Simulation summary

Q: What does r2SCAN+rVV10 give for InGa<sub>3</sub>Al<sub>2</sub>As<sub>6</sub> [No. 156] (+1% biaxial strain in the (11-20) plane, other dimensions held)?
A: The electron band mass is 0.07 m_0.